At the rev-vdW-DF2 level, AlI3 on η2-CuAl(001), Al/Cu termination, axes chosen so that b < c < a (remark: this method missed its lab check) shows a ΔE_ads (negative for stable adsorption) of -2.52 eV and a formation energy relative to Al(s), HI(g) and H2(g) of -5.23 eV.
According to r²SCAN on HSE06 geometries, the Al-B pair (Al_{Si}–B_{Si}) in sinoite (Si2N2O) (charge +1, spin 3/2, about C1 symmetry, nucleus: B with 1 O at 1.43 Å and 3 N at 1.54 to 1.66 Å, part of the defect, 1.59 Å from the atom with the most spin) (remark: the sign means little, as η is near 1) has a CQ(¹¹B) of -0.84 MHz.
According to PBEsol ΔSCF on r²SCAN geometries, the C-vacancy pair (C_{P}–V_{P}) in InP (charge +2, atom: P with 4 In at 2.49 to 2.61 Å, 4.2 Å from the defect) (remark: such values missed their lab check, which had only other elements; one k-point can split like atoms by about 0.3 eV) has a P 2p binding energy shift with respect to the pristine bulk of 0.58 eV.
At the rev-vdW-DF2 level, the transition state for diffusion of N into the Si-terminated C49-TiSi2(021) surface (axes a < c < b, the most weakly bound atom of an adsorbed layer of 4.9 N atoms/nm² (4 per cell), with the others left on the surface, between its most stable site on the surface and that up to 2.37 Å deep) (remark: the real surface would probably be partly covered by its own adatoms) shows a greatest distance moved by a host atom under the combined influence of the cell's N atoms of 0.73 Å and a N-induced host strain energy (supercell total for all N atoms) of 1.74 eV.
According to r²SCAN-D4/SMD//B3LYP-D4, the aqueous cleavage of the Ge-H bond of GeH2(GeH3)-H (a cluster model of germanium) by HF with H3O⁺ (3 further explicit waters, etchant at 1 mol/L, its parts already together, direct path with no adduct) (remark: this method missed its lab check; ωB97M-V's barriers for Ge and SiGe are far above those from measured etch rates) has a Gibbs free energy barrier at 25 °C (largest rise from the reactants or any preceding minimum) of 121.7 kJ/mol and a log10 of the Eyring rate constant per bond (s⁻¹) at 25 °C and 1 M preassociated etchant of -8.5.
At the LAK on r²SCAN geometries level, an O atom (bonded to 3 Ga at 1.86 to 1.97 Å) in Ga2O3 in the amorphous phase (defect-free, quenched sample 8) (remark: such values missed their lab check; a learned potential made the glass) shows a C_Q (e²qQ/h) of ¹⁷O of 5.43 MHz.
At the r²SCAN+rVV10 level, the removal of one surface atom as NH3(g) on AlN(0001), with OH on three in four of the top Al atoms and H2O on the rest, after adsorbing 2.0 HF per nm² (1.00 nm² cell) (remark: not checked against measurements; a rebuilt layer, which a real surface needn't reach; an upper bound; the polar slab has an unscreened field; the starting surface has a lower form) shows an energy required for removal at the least strongly held site found, any ligands being taken from the surface of 0.45 eV.
According to ωB97M-V//ωB97X-D3(BJ), the ion-pair channel of gas-phase YCl3(thf) under electron impact, e⁻ + YCl3(thf) → YCl3⁻ + C4H8O•⁺ + e⁻ (thf: tetrahydrofuran) (remark: not checked against measurements) has a reaction threshold energy from thermochemistry at 0 K of 9.37 eV.
According to r²SCAN+rVV10, the etch step (*GeH)(*Si)2Si(OH) + HCl(g) → (*GeH)(*Si)SiCl(OH) + *SiH (HCl breaking the Si-Si back bond) on Si0.5Ge0.5(100) terminated by Si(OH)–Ge(H) dimers, on alternate sides of the row (at a site where one Si atom starts bonded to O at 1.66, Si at 2.35, Si at 2.37, Ge at 2.47 Å, 1.22 nm² cell) (remark: not checked against measurements; one random arrangement of the alloy) has an initial-state adsorption energy E_ads (negative values indicate binding) of -0.47 eV and a reaction energy relative to the separated reactants of -0.67 eV.
At the r²SCAN on HSE06 geometries level, the Hf-Mg pair (Hf_{Si}–Mg_{Si}) in alpha-quartz SiO2 (space group P3221) (charge -1, spin 1/2, about C1 symmetry, nucleus: O with 1 Hf at 2.01 Å and 1 Mg at 2.03 Å, with the most spin) (remark: HSE06, which gave the structure, may spread the hole too far; in a test radical the isotropic part was over 25% off the all-electron value) shows an isotropic part of the ¹⁷O hyperfine tensor of -85.9 MHz and an A_dip(¹⁷O) (A∥ = A_iso + 2A_dip) of -109 MHz.
At the LC-ωPBE-D3(BJ)/SMD//B3LYP-D4 level, Si–O bond cleavage in Si(OH)F2-OSi(OH)3 (SiO2 cluster model) by two HF molecules in aqueous solution (3 further explicit waters, etchant at 1 mol/L, its parts already together, associative path) (remark: this method missed its lab check; in ωB97M-V/SMD it lies below a neighboring minimum, so is no barrier from that side) shows a Gibbs free energy of the fourth transition state (H transfer) relative to the separated reactants at 25 °C of -2.5 kJ/mol.
According to HSE06 on r²SCAN+rVV10 geometries, a 6-layer stack of WSe2 in AbA CaC AbA CaC AbA BcB stacking (sites lettered from the bottom, anions in capitals) (remark: not checked against measurements) has a fraction of the VBM probability density in layer 6 from the bottom of 6 %, an E_CBM(0.56 Γ→K) − E_vac (top side) of -3.675 eV, a proportion of the conduction-band-edge state localised in layer 1 from the bottom of 6 %, a proportion of the conduction-band-edge state localised in layer 2 from the bottom of 21 %, a proportion of the conduction-band-edge state localised in layer 3 from the bottom of 26 % and a proportion of the conduction-band-edge state localised in layer 4 from the bottom of 29 %.